First-principles data

monoclinic silver indium telluride (AgIn5Te8) in C2, no. 5; r2SCAN+rVV10; electrons per atom (filled shells, Ag 4d) 9.9; band centre from the valence band top (filled shells, Ag 4d) -3.67 eV; electrons per atom (filled shells, In 5s) 1.1; band centre from the valence band top (filled shells, In 5s) -6.19 eV; electrons per atom (filled shells, In 5p) 1.7; electrons per atom (filled shells, Te 5s) 1.7
tetragonal titanium niobium iron boride (Ti2NbFe5B2) in P4/mbm, no. 127; r2SCAN meta-GGA; resistivity times mean free path along worst axis 34.8 ×10⁻¹⁶ Ω m²
monoclinic BaO8P2Te in C2/m, no. 12; HSE06 hybrid DFT; calculated least direct gap 4.28 eV; calculated band gap with spin-orbit coupling 4.08 eV; calculated least direct gap with spin-orbit coupling 4.15 eV
orthorhombic Zr-Ta-Ru compound Zr2TaRu3 in Cmmm, no. 65; r2SCAN meta-GGA; calculated band gap with spin-orbit coupling 0.00 eV
ZrCoNiIn in F-43m; r2SCAN meta-GGA; site moments (Zr) -0.05 μB; site moments (Co) 1.58 μB; site moments (Ni) 0.56 μB
orthorhombic CsO6SbTe in Imma, no. 74, 121Sb Mössbauer parameters; r2SCAN meta-GGA; isomer shift against InSb (Sb) 8.87 mm/s; quadrupole coupling (Sb) 3.97 mm/s; field gradient Vzz (Sb) -9.07 ×10²¹ V/m²; field gradient's asymmetry (Sb) 0.36
cubic Ti-Ta-Nb compound Ti2TaNb in F-43m, no. 216; r2SCAN meta-GGA; sizes of spin moments (with spin-orbit coupling, Ti) 0.89 μB; sizes of spin moments (with spin-orbit coupling, Nb) 0.27 μB; net spin moment (with spin-orbit coupling) 1.80 μB per formula unit
monoclinic AuBiOSe in P21, no. 4; r2SCAN+SOC; valence spin splitting 100 meV; valence spin splitting coefficient α 0.56 eV Å; conduction spin splitting 60 meV; conduction spin splitting coefficient α 0.60 eV Å
Pd12Au3Sb in P4/mmm; r2SCAN meta-GGA; net magnetic moment 0.1 μB/atom
trigonal Ag-In-Al compound Ag4InAl2 in P3m1, no. 156; r2SCAN meta-GGA; electrons per atom (filled shells, Ag 4d) 9.8; band centre from the Fermi level (filled shells, Ag 4d) -5.38 eV; electrons per atom (filled shells, In 5s) 1.2; band centre from the Fermi level (filled shells, In 5s) -5.71 eV; electrons per atom (filled shells, In 5p) 2.3; band centre from the Fermi level (filled shells, In 5p) -4.18 eV
tetragonal palladium bismuth antimonide (PdBiSb) in P4/nmm, no. 129; r2SCAN+rVV10; interband ε2 (0.5 eV) 86; interband ε2 (0.75 eV) 85; interband ε2 (1 eV) 80; interband ε2 (1.25 eV) 41; interband ε2 (1.5 eV) 27; interband ε2 (2 eV) 23
tetragonal Ta-Rh-Ga compound TaRhGa2 in P4/mmm, no. 123; r2SCAN meta-GGA; elastic constant (C11) 316 GPa; elastic constant (C12) 111 GPa; elastic constant (C13) 157 GPa; elastic constant (C33) 238 GPa; elastic constant (C44) 107 GPa; elastic constant (C66) 47.4 GPa
monoclinic Ag-Ga compound Ag3Ga4 in C2/m, no. 12; r2SCAN meta-GGA; volume 18 Å³/atom
orthorhombic calcium nickel rhodium boride (Ca2NiRh4B4) in Fmmm, no. 69; r2SCAN meta-GGA; elastic constant (C44) 89.5 GPa; elastic constant (C55) 92.3 GPa; elastic constant (C66) 77.5 GPa
MgMn4O4F6 in P1; r2SCAN+U; bulk modulus 95 GPa
rhombohedral Ba-Sr-Pd-Zn compound BaSrPdZn in R3m, no. 160; r2SCAN+rVV10; mean Bader charge (Ba) 0.90 e; mean Bader charge (Sr) 0.84 e; mean Bader charge (Pd) -1.37 e; mean Bader charge (Zn) -0.37 e
triclinic B8Ca2O15 in P-1, no. 2; r2SCAN meta-GGA; net magnetic moment 0.0 μB/atom
YTaRu2 in Fm-3m; r2SCAN meta-GGA; volume 17 Å³/atom
C4H4O2N2 in P21/c; HSE06 hybrid DFT; calculated least direct gap 2.87 eV; calculated band gap with spin-orbit coupling 2.82 eV
monoclinic K2Co(HPO3)2·2H2O in C2/m, no. 12; r2SCAN+U; bulk over shear modulus 3.46; longitudinal sound speed 4.24 km/s; transverse sound speed 1.94 km/s; mean sound speed 2.18 km/s; Debye temperature 287 K; minimum lattice thermal conductivity 0.88 W/(m K)
orthorhombic Cu2S2SiTe2Zn in Fmm2, no. 42; r2SCAN shifted to the HSE06 gap; refractive index at long wavelengths 2.86; electronic permittivity 8.16; refractive index at 589 nm 3.14; birefringence at long wavelengths 0.171; birefringence at 589 nm 0.500; onset of direct absorption at 1 per μm 1.47 eV
tetragonal AgBr4Cl2CuRb2 in I4/mmm, no. 139; r2SCAN+rVV10; volume 27 Å³/atom
ScHf4Se8 in R-3m; r2SCAN meta-GGA; electrons per atom (filled shells, Sc 3d) 1.8; electrons per atom (filled shells, Hf 5d) 2.9; electrons per atom (filled shells, Se 4p) 4.5; band centre from the Fermi level (filled shells, Se 4p) -4.20 eV
orthorhombic Ca2PPd6Si in Pmmn, no. 59; r2SCAN meta-GGA; colour CIELAB (L*) 74; colour CIELAB (a*) 1; colour CIELAB (b*) -2; colour CIELAB (C*) 2
hexagonal manganese chromium nitride (MnCrN2) in P63/mmc, no. 194; HSE06 hybrid DFT; calculated band gap 0.0 eV
orthorhombic Pd-Ga compound PdGa3 in Cmcm, no. 63; r2SCAN meta-GGA (remark: metallic, and in good metals electrons carry most of the heat); bulk over shear modulus 3.14; longitudinal sound speed 4.25 km/s; transverse sound speed 2.01 km/s; mean sound speed 2.26 km/s; Debye temperature 263 K; minimum lattice thermal conductivity 0.71 W/(m K)
tetragonal Y-Co-Al compound YCo2Al2 in I4/mmm, no. 139; r2SCAN meta-GGA; resistivity times mean free path along worst axis 595 ×10⁻¹⁶ Ω m²
cubic Ti-Fe-Pd compound TiFe4Pd in F-43m, no. 216; r2SCAN meta-GGA; unscreened plasma energy of free electrons 3.17 eV; lowest plasmon 9.22 eV; plasmonic quality −ε1/ε2 at 633 nm 0.23; sunlight absorbed by an opaque piece 37 %; daylight through a 10 nm film 20 %; mean interband ε2 from 800 to 2500 nm 53
La5Au2 in C2/c; r2SCAN meta-GGA; nearest neighbours (La–Au) 3.06 Å
AgScSeS in R3m; r2SCAN meta-GGA; bulk modulus 69 GPa
tetragonal Mg-Hf-Rh-Sn compound Mg2HfRh4Sn in P4/mmm, no. 123; r2SCAN meta-GGA; colour CIELAB (L*) 77; colour CIELAB (a*) -1; colour CIELAB (b*) 3; colour CIELAB (C*) 4
orthorhombic Ti-Mo-Rh compound Ti6MoRh5 in Cmmm, no. 65; r2SCAN meta-GGA; wavelength (dip in reflectance) 390 nm; reflectance (dip in reflectance) 50 %